Computed values

Calculations on TiHf₂N (Cmmm) with DFT-HSE06 yield a cell volume per atom of 16.4 Å³/atom.
Calculations on ZnPdRhHf (I4̄m2) with DFT-HSE06 (remark: doubtful: it includes the strain energy of another functional's geometry) yield an enthalpy of formation of -0.93 eV per atom.
Calculations on HgZn₃S₂Se₂ (R3m) with GW (G₀W₀@r2SCAN) yield a calculated bandgap of 1.72 eV.
Calculations on ordered HgS₀.₆Se₀.₄ (Cm) (with the lattice vectors of Cd₅S₃Se₂) with DFT-PBEsol yield a calculated bandgap of 0.00 eV.
Calculations on La2Sn2O7 (Fd-3m) with G0W0+BSE yield a BSE refractive index at 589 nm of 2.067.
Calculations on K2NiF4-type Ca₂GeO₄ ((100) biaxial strain, ε∥ = +1.5%, ε⊥ = 0) with DFT (LDA) yield a directionally averaged hole effective mass (harmonic mean) of 1.254 m_e.
With DFT-HSE06, we obtain for GaNi₂BiO₆ (R3) ((112̄0) biaxial strain, ε∥ = -3.6%, ε⊥ = 0) a highest spin moment of any atom of 1.665 μB, a strain energy of 34.08 meV atom⁻¹ and a mean in-plane stress σ∥ (positive = tensile) of -15.59 GPa.
Calculations on NiCoSi₂ (P2₁) (biaxially strained by +2.4% in the (010) plane) with DFT-PBEsol (remark: doubtful: the average over energy may be far from the value at the Fermi level itself, and can even change the other way) yield a density of states within about 0.2 eV of the Fermi energy of 0.410 states/eV per atom.
Calculations on AgNiZrSi₂ (I4̄m2) with DFT-r2SCAN yield a cell volume per atom of 15.2 Å³/atom.
With DFT-PBEsol, we obtain for Ni2Cu4Al (R3m) a cell volume per atom of 11.5 Å³/atom.
With PET-MAD-S 1.6 (machine-learned potential), we obtain for Al₂CS (R3̄m) a Voigt–Reuss–Hill shear modulus of 117.6 GPa, a VRH Young's modulus of 276.3 GPa, an elastic modulus C11 of 338.9 GPa, an elastic modulus C12 of 39.97 GPa, an elastic modulus C13 of 34.77 GPa and an elastic modulus C33 of 378.5 GPa.
With sX-LDA, we obtain for Al₂SrRa₂As₄ (C2/m) a calculated bandgap of 0.45 eV.
Calculations on Sn₂Pd₃Ni₃ (P2₁/m) (+4.5% [001]/[010] shear strain) with PET-OMAD-S (machine-learned potential) yield a strain energy of 5.044 meV atom⁻¹ and a stress in shear of 2.469 GPa.
With DFT-PBEsol, we obtain for AlGa₂In₄P₇ (R3m) a directionally averaged hole effective mass (harmonic mean) of 0.183 m_e.
Calculations on Fe₄EuCaSi₄ (Cmmm) (biaxially strained by -3% in the (010) plane) with DFT-r2SCAN yield a magnetic moment per atom of 1.51 μB/atom.
With rev-vdW-DF2, we obtain for SiSSe (P2₁/c) (ε_[001] = +1%, uniaxial) a median energy of optical excitations of 5.916 eV, a strain energy of 0.348 meV atom⁻¹ and a uniaxial stress (tension positive) of 0.513 GPa.